Simulation summary

crystal  method  hole mass (harmonic mean over directions) [m_e]
CdI2-type hafnium diselenide  r2SCAN+rVV10  0.323